{"formula": "Zn2Pd8Mn", "sg": "Immm, #71", "xc": "r2SCAN meta-GGA", "plasma frequency [eV]": 3.33, "rms Fermi velocity [×10⁵ m/s]": 3.50, "resistivity times mean free path [×10⁻¹⁶ Ω m²]": 18.7, "lowest plasma frequency [eV]": 2.92, "highest plasma frequency [eV]": 3.72, "resistivity times mean free path along best axis [×10⁻¹⁶ Ω m²]": 15.3}
{"formula": "Mg30FeSnO32", "sg": "P4/mmm", "xc": "HSE06 hybrid DFT", "sizes of the largest moments within atomic spheres (Fe) [μB]": 3.31}
{"formula": "Al3GdC3", "sg": "P6_3/mmc, #194", "xc": "r2SCAN meta-GGA", "field gradient Vzz (Gd) [×10²¹ V/m²]": -6.78, "field gradient's asymmetry (Gd)": 0.00, "quadrupole coupling size (Gd) [MHz]": 208, "highest NQR line (Gd) [MHz]": 104}
{"formula": "Ag2H2P2O7", "sg": "Fddd, #70", "xc": "r2SCAN meta-GGA", "density [g/cm³]": 4.35}